First-principles data

Formula & Space group & Case & Functional & Remark & Formation energy per atom [eV/atom] & expt. \\
\hline
In5N2As3 & Imm2 & - & vdW-DF-cx & doubtful: it includes the strain energy of another functional's geometry & -0.06 & - \\
ordered Ga$_{2}$BiAs$_{0.75}$Sb$_{0.25}$ & P3m1 & - & LDA & - & -0.05 & - \\
Rb2Au2HfTe4 & C2/m & - & r²SCAN & - & -0.79 & - \\
LiO$_{6}$Pb$_{2}$Ti & I4/m & - & r²SCAN & - & -1.71 & - \\
BaMgAuSi2 & I-4m2 & - & HSE & - & -0.45 & - \\
ordered Ba$_{0.5}$Sr$_{0.5}$CuSeF & P4mm & - & SevenNet-l3i5 (machine-learned potential) & - & -2.04 & - \\
Ge$_{6}$Si$_{5}$Sn & C222 & - & r²SCAN & - & 0.04 & - \\
ordered Ta$_{1.5}$Nb$_{1.5}$W$_{2}$Mo$_{2}$ & Amm2 & Amm2 chemical order, 33% hetero-pairs & PET-OMat-S (machine-learned potential) & - & -0.06 & - \\
Au$_{6}$CeSi$_{2}$ & P4/mmm & - & GGA-PBEsol & - & -0.36 & - \\
W2S2TeSe & Imm2 & - & r²SCAN & - & -0.52 & - \\
B$_{2}$In$_{2}$PSb$_{3}$ & R3m & - & GGA-PBEsol & - & 0.30 & - \\
VCo2Ge & Fm-3m & - & r²SCAN & - & -0.26 & - \\
CrHfIr$_{6}$ & P4/mmm & - & r²SCAN-L & - & -0.50 & - \\
CuPb$_{5}$ & P4/mmm & - & SevenNet-0 (machine-learned potential) & - & 0.10 & - \\
LaB6 & Pm-3m & - & HSE & - & -0.60 & formation enthalpy -400 kJ/mol (cubic hexaboride) \\
Ca$_{3}$P$_{2}$ (tricalcium diphosphide) & P6$_{3}$/mmc & - & GGA-PBEsol & doubtful: two programs disagree under PBEsol & -1.02 & Ca3P2 (phase not stated): formation enthalpy -506.3 kJ/mol (298 K) \\
PdPtRhW & P4mm & - & PET-OMat-S (machine-learned potential) & - & -0.21 & - \\
Hg3SiS2F6 & P-3m1 & - & LDA & doubtful: it includes the strain energy of another functional's geometry & -1.95 & - \\
Cd$_{2}$PbSe$_{2}$Te & P3m1 & - & GGA-PBEsol & - & -0.42 & - \\
Pb$_{3}$S$_{4}$Te$_{2}$Zn$_{3}$ & P3m1 & - & GGA-PBEsol & - & -0.40 & - \\
TaNbPd6 & P-6m2 & - & r²SCAN & - & -0.43 & - \\
OSY & Cm & - & MACE-MPA-0 (machine-learned potential) & - & -2.36 & - \\
Hf$_{2}$Si (dihafnium silicide) & I4/mcm & - & r²SCAN & - & -0.79 & formation enthalpy -188.3 kJ/mol \\
ordered Cd$_{0.5}$Zn$_{0.5}$S$_{0.5}$Se$_{0.5}$ & P6$_{3}$mc & - & MACE-MPA-0 (machine-learned potential) & - & -0.69 & - \\